Calculated properties

compound & symmetry & case & theory & remark & CBM depth below vacuum [eV] & measured \\
\hline
monoclinic hafnium oxide & P2₁/c & (001) facet, 5.2 Å slab & DFT (PBEsol) & doubtful: the cells may differ in a second way, such as a distortion that only some of them made, so their differences needn't come from the stated change & 2.80 & HfO2 (phase not stated): electron affinity = 2.5 eV \\
monoclinic MgSc₂GeO₆ & P2₁/c & (010) facet, 8.0 Å slab & DFT (PBEsol) & - & 3.31 & - \\